GGA-PBEsol predicts that Cs$_{2}$CdZrO$_{4}$ (space group I$\bar{4}$) has a C33 of 36.32 GPa, a C44 of 14.76 GPa, a ν$_{VRH}$ of 0.371, an aggregate compressional wave velocity V$_{P}$ of 3.312 km s⁻¹, a polycrystalline transverse sound velocity of 1.502 km s⁻¹ and a θ$_{D}$ from elastic constants of 182.0 K. GGA-PBEsol predicts that AgIn$_{2}$AsS$_{2}$ (space group I$\bar{4}$m2) (external pressure of 1 GPa) has a volume per atom of 25 A^3/atom.